Computed values

* amorphous Si3N4 with 4.3 NH2 and 4.3 NH per nm², inhibitor layer of HCOOH (bound by HCOOH + NH2* → CHO2* + NH3), 1.16 nm² cell, 0.9 molecules per nm²: r2SCAN+rVV10 (remark: one patch of a glass that a learned potential made; the slab has a lower form) surface coverage θ from the molecules' van der Waals radii 0.12, diameter of the widest gap between adsorbed molecules 10.5 Å, average elevation of the molecules' outermost atoms above the surface 1.4 Å